| formula | case | theory | remark | C_Q (e²qQ/h) of ¹⁷O [MHz] |
|---|---|---|---|---|
| a-In–Ga–Zn–O with cation ratio In:Ga:Zn = 2:2:1 | O atom (bonded to 2 Ga and 2 Zn at 1.87 to 2.12 Å), defect-free, quenched sample 7 | LAK on r2SCAN geometries | such values missed their lab check; a learned potential made the glass; the sign means little, as η is near 1 | -3.09 |